[r2SCAN with HSE06 band edges] HfZrO4 (P21), Pd on Hf's site, an ordered alloy (remark: such peaks were too low in GaN): PL peak position for radiative hole capture by the -2 charge state = 1.73 eV
[r2SCAN with HSE06 band edges + a polaron self-interaction correction] monoclinic GaAl₇N₈ (Cm), Sr atom occupying a Ga lattice site, an ordered alloy (remark: such peaks were too low in GaN; this method missed its lab check on levels): emission peak energy for radiative electron capture in charge state 0 = 2.76 eV
[r2SCAN with HSE06 band edges] tetragonal InAlP₂ (P4̄m2), Re atom occupying an Al lattice site (remark: such peaks were too low in GaN): emission peak energy for radiative electron capture in charge state +1 = 1.38 eV
[r2SCAN with HSE06 band edges] rutile TiO2 (P42/mnm), Zn on Ti's site (remark: such peaks were too low in GaN): emission peak energy for radiative electron capture in charge state +1 = 1.49 eV